DFT results

Task: estimate the r2SCAN result for Cd3Mg2Se2Te3 (space group R3m) (remark: without LO-TO splitting).
Answer: highest optical phonon frequency at Γ 305 cm-1

Q: What does PBEsol give for tetragonal ScGe2TaO8 (space group I-4m2)?
A: The mean long-wavelength refractive index is 2.181 and the optical birefringence (extraordinary minus ordinary) is 0.134.

Q: What does PBEsol give for AgSnBr3 (space group P1)?
A: The direction-averaged optical dielectric constant is 4.948 and the mean long-wavelength refractive index is 2.224.

Q: What does PBEsol give for orthorhombic MgZnO2 (space group Cmmm) ((001) in-plane biaxial strain of +0.75%)?
A: The strain energy is 0.464 meV per atom and the avg. in-plane stress (+ = tension) is 0.986 GPa.

Q: What does rev-vdW-DF2 give for Ba4Pt2ZnCuSb4 (space group Imm2) (-3% uniaxial strain along [001])?
A: The near-Fermi-level density of states (DOS, window half-width ≈ 0.4 eV) is 0.290 states/eV per atom.

In experiments on AgNCO (P21/m), the formation enthalpy is -88.3 kJ/mol (298.15 K).
Task: estimate the HSE06+D3(BJ) result for monoclinic AgNCO (space group P2_1/m).
Answer: ΔEf -0.21 eV atom⁻¹

Q: What does vdW-DF-cx give for Sn2S3Se (space group Pm)?
A: The V/N is 24.0 A^3/atom.

Q: What does PET-OMat-S (machine-learned potential) give for hexagonal Lu2Ni2GeSi (space group P-6m2)?
A: The V/N is 16.9 A^3/atom.

Task: estimate the PBEsol result for rhombohedral CsK2Cu3As2 (space group R-3m) (at 2 GPa) (remark: doubtful).
Answer: total (electronic + ionic) dielectric constant 12.5

Q: What does HSE06 give for PbCdO2 (space group Pnma) (at 8 GPa)?
A: The computed bandgap is 2.12 eV.

Q: What does PBEsol give for Sc3C2 (space group R-3c) (remark: without LO-TO splitting)?
A: The highest optical phonon frequency at Γ is 533 cm-1.

Q: What does MACE-MPA-0 (machine-learned potential) give for Ga2Al2N3As (space group Cm)?
A: The V/N is 13.9 A^3/atom.

Task: estimate the GFN1-xTB (tight binding) result for orthorhombic TiSi3C4 (space group Pmm2) ((001) in-plane biaxial strain of +1%).
Answer: V/N 11.4 A^3/atom

Task: estimate the r2SCAN+D3(BJ) result for cubic YIn (space group Pm-3m) (in the YAg lattice).
Answer: near-Fermi-level density of states (DOS, window half-width ≈ 0.2 eV) 0.347 states/eV per atom, average vF 4.053 10⁵ m/s, unscreened plasma energy averaged over polarisation directions 3.162 eV and (ρλ)_avg over directions 31.95 10⁻¹⁶ Ω m²

Q: What does MS1 give for Ca2Au3 (space group P-3m1)?
A: The ΔEf is -0.59 eV atom⁻¹.

Q: What does PET-MAD-S 1.6 (machine-learned potential) give for HfZrGe2O8 (space group Cmmm)?
A: The shear modulus (VRH average) is 124.2 GPa, the isotropic Young's modulus in the Voigt–Reuss–Hill (VRH) scheme is 316.1 GPa, the ν (Hill average) is 0.272, the vL (polycrystal) is 7.624 km s⁻¹, the polycrystalline transverse sound velocity is 4.264 km s⁻¹ and the elastic-constant Debye temperature TD is 635.5 K.